Calculated properties

Task: estimate the r2SCAN result for NdCr2Ge2N (space group No. 123).
Answer: elongation of the Wulff polyhedron 1, equilibrium crystal shape (ECS) flatness 1.276, weighted surface energy γ̄ (Wulff shape) 1.28 J/m^2, formation energy ΔEf for a 5 nm crystallite -0.494 eV per atom and particle sphericity from the Wulff construction 0.96

Q: What does r²SCAN+rVV10 give for Sr2Au17 (space group No. 166)?
A: The elongation of the Wulff polyhedron is 1.07, the equilibrium crystal shape (ECS) flatness is 1, the percentage of total facet area from the dominant form in the equilibrium morphology is 26 %, the weighted surface energy γ̄ (Wulff shape) is 1.145 J/m^2, the formation energy ΔEf for a 5 nm crystallite is -0.112 eV per atom and the particle sphericity from the Wulff construction is 0.97.

Task: estimate the r²SCAN+rVV10 result for Mg6Se5S (space group No. 12).
Answer: elongation of the Wulff polyhedron 1, equilibrium crystal shape (ECS) flatness 1, percentage of total facet area from the dominant form in the equilibrium morphology 67 %, weighted surface energy γ̄ (Wulff shape) 0.528 J/m^2, formation energy ΔEf for a 5 nm crystallite -1.407 eV per atom and particle sphericity from the Wulff construction 0.81

Task: estimate the r2SCAN result for MgZr3N (space group No. 31).
Answer: elongation of the Wulff polyhedron 1.02, equilibrium crystal shape (ECS) flatness 1.149, percentage of total facet area from the dominant form in the equilibrium morphology 36 %, weighted surface energy γ̄ (Wulff shape) 1.55 J/m^2, formation energy ΔEf for a 5 nm crystallite -0.453 eV per atom and particle sphericity from the Wulff construction 0.94

Q: What does r2SCAN give for Lu2Mn3Si5 (space group No. 128)?
A: The elongation of the Wulff polyhedron is 1, the equilibrium crystal shape (ECS) flatness is 1.326, the percentage of total facet area from the dominant form in the equilibrium morphology is 36 %, the weighted surface energy γ̄ (Wulff shape) is 1.57 J/m^2, the formation energy ΔEf for a 5 nm crystallite is -0.381 eV per atom and the particle sphericity from the Wulff construction is 0.96.

Q: What does r2SCAN give for Zr2CoNi6 (space group No. 12)?
A: The elongation of the Wulff polyhedron is 1.02, the equilibrium crystal shape (ECS) flatness is 1.02, the percentage of total facet area from the dominant form in the equilibrium morphology is 15 %, the weighted surface energy γ̄ (Wulff shape) is 2.342 J/m^2, the formation energy ΔEf for a 5 nm crystallite is -0.126 eV per atom and the particle sphericity from the Wulff construction is 0.96.

Q: What does r²SCAN+rVV10 give for CsNi2In9 (space group No. 191)?
A: The elongation of the Wulff polyhedron is 1, the equilibrium crystal shape (ECS) flatness is 1.05, the percentage of total facet area from the dominant form in the equilibrium morphology is 44 %, the weighted surface energy γ̄ (Wulff shape) is 0.701 J/m^2, the formation energy ΔEf for a 5 nm crystallite is -0.076 eV per atom and the particle sphericity from the Wulff construction is 0.96.

Q: What does r²SCAN+rVV10 give for NbGeSb (space group No. 129)?
A: The elongation of the Wulff polyhedron is 1, the equilibrium crystal shape (ECS) flatness is 1.301, the percentage of total facet area from the dominant form in the equilibrium morphology is 24 %, the weighted surface energy γ̄ (Wulff shape) is 1.54 J/m^2, the formation energy ΔEf for a 5 nm crystallite is -0.175 eV per atom and the particle sphericity from the Wulff construction is 0.94.

Task: estimate the r2SCAN result for monoclinic barium bismuth oxide (space group No. 12).
Answer: elongation of the Wulff polyhedron 1.083, equilibrium crystal shape (ECS) flatness 1.06, percentage of total facet area from the dominant form in the equilibrium morphology 19 %, weighted surface energy γ̄ (Wulff shape) 0.65 J/m^2, formation energy ΔEf for a 5 nm crystallite -1.910 eV per atom and particle sphericity from the Wulff construction 0.95

Q: What does r2SCAN give for Hf7TaC8 (space group No. 225)?
A: The elongation of the Wulff polyhedron is 1, the equilibrium crystal shape (ECS) flatness is 1, the percentage of total facet area from the dominant form in the equilibrium morphology is 100 %, the weighted surface energy γ̄ (Wulff shape) is 1.822 J/m^2, the formation energy ΔEf for a 5 nm crystallite is -0.852 eV per atom and the particle sphericity from the Wulff construction is 0.81.

Task: estimate the r2SCAN result for Ca4Ir3O10 (space group No. 14).
Answer: elongation of the Wulff polyhedron 1.02, equilibrium crystal shape (ECS) flatness 1.17, weighted surface energy γ̄ (Wulff shape) 0.981 J/m^2, formation energy ΔEf for a 5 nm crystallite -1.845 eV per atom and particle sphericity from the Wulff construction 0.94

Q: What does r2SCAN give for ilmenite-type CuVO3 (space group R-3)?
A: The elongation of the Wulff polyhedron is 1, the equilibrium crystal shape (ECS) flatness is 1.341, the percentage of total facet area from the dominant form in the equilibrium morphology is 51 %, the weighted surface energy γ̄ (Wulff shape) is 0.64 J/m^2, the formation energy ΔEf for a 5 nm crystallite is -1.864 eV per atom and the particle sphericity from the Wulff construction is 0.90.